First-principles data

| Compound | Case | Theory | Remark | Energy above the bulk α polymorph (corundum, R-3c) plus free H₂O at 0 K [meV per cation] | Energy of the crystal that it was cut from relative to the bulk α (corundum, R-3c) phase [meV per cation] |
|---|---|---|---|---|---|
| (001)-cut slab of θ-Al₂O₃ (C2/m) with 6 cationic layers and vacuum on both sides | indexing cell 11.8 × 2.9 × 5.6 Å, surface cell 2×1, H₂O coverage per face: 5 per 34 Å² | PBEsol on r²SCAN+rVV10 geometries | not checked against measurements | -125.0 | 94.7 |